First-principles data

1. calcium rhodium aluminum silicide (Ca2Rh4AlSi3) (C222, No. 21), As substitutional on Si (As_Si) (4-fold site), 1 of 9 replaced: MACE-MPA-0 (machine-learned potential) substitution energy 0.32 eV
2. platinum bismuth selenide (Pt2BiSe3) (R-3m, No. 166), Sn substitutional on Bi (Sn_Bi), 1 of 4 replaced: SevenNet-l3i5 (machine-learned potential) (remark: doubtful: it includes the strain energy of another functional's geometry) substitution energy -0.39 eV
3. Ti-Rh-Pt compound Ti3Rh2Pt2 (C2/m, No. 12), Zn substitutional on Pt (Zn_Pt), 1 of 8 replaced: r2SCAN+rVV10 substitution energy 1.14 eV
4. GePdSe3 (C2/m, No. 12), I substitutional on Se (I_Se) (site 1 of 3), 1 of 18 replaced: HSE06 (remark: doubtful: it includes the strain energy of another functional's geometry) substitution energy 1.41 eV
5. NaCrSe2 (R3m), Cl substituting for Se (site 2 of 2), 1 in 14: PBEsol substitution energy -0.12 eV
6. lead tetroxide (Pbam, No. 55), Be substitutional on Pb (Be_Pb) (site 2 of 2), 1 of 12 replaced: r2SCAN substitution energy -1.72 eV
7. S7Sn3TeTi (P3m1, No. 156), Se substitutional on S (Se_S) (site 2 of 7), 1 of 21 replaced: MS-B86bl (remark: doubtful: it includes the strain energy of another functional's geometry) substitution energy 0.07 eV
8. Al4InP3Sb2 (R3m, No. 160), Ga substitutional on In (Ga_In), 1 of 4 replaced: vdW-DF2 substitution energy -0.23 eV
9. Zn-Ga-Al compound ZnGa8Al2 (Cmmm, No. 65), Pb substitutional on Al (Pb_Al), 1 of 6 replaced: r2SCAN+rVV10 (remark: doubtful: it includes the strain energy of another functional's geometry) substitution energy -0.28 eV
10. silicon dioxide (P1, No. 1), Sn substitutional on Si (Sn_Si) (site 1 of 4), 1 of 16 replaced: SevenNet-l3i5+D3(BJ) (machine-learned potential) substitution energy 4.77 eV
11. magnesium cadmium zinc oxide (MgCdZn4O6) (P3, No. 143), Li substitutional on Zn (Li_Zn) (site 1 of 2), 1 of 12 replaced: optB88-vdW (remark: doubtful: it includes the strain energy of another functional's geometry) substitution energy 0.62 eV
12. D022 titanium trialuminide, Pt substitutional on Al (Pt_Al) (site 2 of 2), 1 of 27 replaced: rev-vdW-DF2 (remark: doubtful: it includes the strain energy of another functional's geometry) substitution energy -0.81 eV
13. Ruddlesden-Popper dibarium stannate (I4/mmm, No. 139), As substitutional on O (As_O) (next to 1 Sn), 1 of 20 replaced: MACE-MPA-0 (machine-learned potential) substitution energy 5.20 eV
14. Ba-Zn-Sn compound Ba2Zn6Sn3 (P31m, No. 157), Cs substitutional on Ba (Cs_Ba), 1 of 6 replaced: r2SCAN substitution energy 1.90 eV
15. palladium phosphide (Pd2P) (Fm-3m, No. 225), Pt substitutional on Pd (Pt_Pd), 1 of 16 replaced: HSE06 substitution energy 0.06 eV
16. Sr-Pd-In compound SrPdIn (Pnma, No. 62), Pt substitutional on Pd (Pt_Pd), 1 of 8 replaced: SOGGA11 (remark: doubtful: it includes the strain energy of another functional's geometry) substitution energy -0.31 eV
17. In5GaSb6 (Cm), Bi substituting for Sb (site 4 of 6), 1 in 18: vdW-DF2 (remark: doubtful: it includes the strain energy of another functional's geometry) substitution energy 0.27 eV
18. ε-tantalum mononitride (P-62m, No. 189), Li substitutional on Ta (Li_Ta) (6-fold site), 1 of 18 replaced: PBEsol substitution energy 1.71 eV
19. As6Ga5In3P2 (P1, No. 1), Pb substitutional on Ga (Pb_Ga) (site 1 of 5), 1 of 10 replaced: r2SCAN (remark: doubtful) substitution energy 1.51 eV
20. indium gallium zinc oxide (R3m, No. 160), Fe substitutional on In (Fe_In), 1 of 4 replaced: AM05 (remark: doubtful: it includes the strain energy of another functional's geometry) substitution energy 1.66 eV
21. tin gallium fluoride (SnGaF5) (C2/c, No. 15), Bi substitutional on Sn (Bi_Sn), 1 of 4 replaced: AM05 (remark: doubtful: it includes the strain energy of another functional's geometry) substitution energy 1.53 eV
22. FeSi (Pm-3m), Pb substituting for Si, 1 in 16: r2SCAN-L (remark: doubtful: it includes the strain energy of another functional's geometry) substitution energy 5.09 eV
23. magnesium rhodium zinc boride (Mg2Rh5ZnB2) (P4/mbm, No. 127), Ag substitutional on Mg (Ag_Mg), 1 of 8 replaced: r2SCAN+SOC substitution energy 1.90 eV
24. magnesium titanium tantalum oxide (MgTiTa2O8) (C2, No. 5), Bi substitutional on Ti (Bi_Ti), 1 of 4 replaced: HSE06 (remark: doubtful: it includes the strain energy of another functional's geometry) substitution energy 8.53 eV
25. Cd4S3Te (R3m, No. 160), Cl substitutional on S (Cl_S) (site 2 of 3), 1 of 12 replaced: r2SCAN+rVV10 substitution energy 0.57 eV
26. Al2As5Ga4P (R3, No. 146), Se substitutional on As (Se_As) (site 2 of 3), 1 of 20 replaced: PBEsol substitution energy 0.29 eV
27. barium lanthanum yttrium telluride (Ba4La3YTe8) (R-3m, No. 166), Sr substitutional on Ba (Sr_Ba) (site 1 of 2), 1 of 8 replaced: PBEsol substitution energy 0.36 eV
28. GaIn4P2Sb3 (P1, No. 1), Al substitutional on In (Al_In) (site 1 of 4), 1 of 16 replaced: LDA (remark: doubtful: it includes the strain energy of another functional's geometry) substitution energy -0.41 eV
29. thallium tin bromide (TlSn2Br5) (Fmmm, No. 69), Ge substitutional on Sn (Ge_Sn), 1 of 8 replaced: AM05 (remark: doubtful: it includes the strain energy of another functional's geometry) substitution energy 0.67 eV
30. barium bismuth oxide (P-1, No. 2), Te substitutional on Bi (Te_Bi) (site 2 of 2), 1 of 6 replaced: PET-OMAD-S (machine-learned potential) substitution energy -0.23 eV
31. PdSe2 (Pa-3), Hf substituting for Pd, 1 in 8: r2SCAN+SOC substitution energy -1.69 eV
32. Y-Zr-Bi compound YZrBi (I4/mmm, No. 139), Sn substitutional on Bi (Sn_Bi), 1 of 10 replaced: PET-OMat-S (machine-learned potential) substitution energy -0.14 eV